DFT results

With PBE, we obtain for a two-dimensional (2D) nanosheet of NbTeSe an E_vac − EF of 4.6 eV. With PBEsol, we obtain for a sheet of TiSe2 an E_vac − EF of 5.5 eV. Calculations on a two-dimensional (2D) nanosheet of CoPd5Br2 (in the CoPd5I2 lattice) with r2SCAN yield an E_vac − EF of 5.4 eV. Calculations on a sheet of MoReS3Se (+1% biaxial strain in its plane) with PBE (remark: doubtful) yield an E_vac − EF of 4.1 eV. With PBE, we obtain for a two-dimensional (2D) nanosheet of Re2S2SeTe (remark: doubtful) an E_vac − EF of 3.7 eV. With PBEsol, we obtain for a two-dimensional (2D) nanosheet of Hf2ZrSe6 (isotropic in-plane strain of -3%) an E_vac − EF of 5.2 eV. With PBEsol, we obtain for a two-dimensional (2D) nanosheet of WReO6 (remark: doubtful) an E_vac − EF of 5.9 eV. With PBEsol, we obtain for a two-dimensional (2D) nanosheet of HfSnSe2Te2 (remark: doubtful) an E_vac − EF of 5.3 eV.